DFT results

According to hybrid DFT (HSE06), BaCu(SeO<sub>3</sub>)<sub>2</sub> in P2<sub>1</sub>/c, monoclinic has a calculated least direct gap of 3.89 eV. At the r2SCAN+rVV10 level, K<sub>6</sub>NbTlAs<sub>4</sub> in Pnma, orthorhombic shows an electron mass (along a) of 1.1 m_e, an electron mass (along c) of 1.6 m_e and an electron mass (along b) of 2.4 m_e. At the DFT (r2SCAN) level, Cr<sub>4</sub>Rh<sub>3</sub>Ir<sub>2</sub> in C2/m, monoclinic shows a resistivity times mean free path along worst axis of 19.4 ×10⁻¹⁶ Ω m². At the r2SCAN+U level, monoclinic double perovskite Sr<sub>2</sub>MnTeO<sub>6</sub> shows a largest spin moment within a sphere of 4.19 μB, a mean spin splitting in the top 1 eV of filled states of 0.005 eV and a mean spin splitting in the bottom 1 eV of empty states of 0.003 eV.